According to r2SCAN+D3(BJ), an atomically thin sheet of SnAsSe₃ has a lattice constant a of 3.840 angstrom, a mean nearest-neighbour (NN) spacing of 2.699 angstrom and a z_max − z_min of the atomic positions of 6.625 angstrom.
At the PBEsol level, Sr₃Pb₃Sn₂O₂ (strontium lead tin oxide) [R3̄m] (1 + 1 superlattice) shows a V/N of 26 Å³ per atom.
According to r2SCAN, Sr₂Mg₂BiSb (strontium magnesium bismuth antimonide) [P4/nmm] (2 + 2 superlattice) has a V/N of 30 Å³ per atom.
At the PBEsol level, Zn₅CdSe₃S₃ [R3] (1 + 1 superlattice) shows a V/N of 22 Å³ per atom.